Calculated properties

an O vacancy with added 2 F near the interface of amorphous Al2O3 on bixbyite In2O3(001), 1.2 Å into the amorphous Al2O3 from interface 1 | r2SCAN meta-GGA (remark: one site in one model; a lower structure may be missing; not checked against measurements) | binding energy (positive if bound) relative to 2 separate atoms of interstitial F 5.2 Å into the amorphous Al2O3 (Fermi level at the VBM of bixbyite In2O3) 1.81 eV | binding energy (positive if bound) relative to 2 separate atoms of interstitial F 5.2 Å into the amorphous Al2O3 (Fermi level at mid-gap of bixbyite In2O3) 1.81 eV | binding energy (positive if bound) relative to 2 separate atoms of interstitial F 5.2 Å into the amorphous Al2O3 (Fermi level at the CBM of bixbyite In2O3) 1.81 eV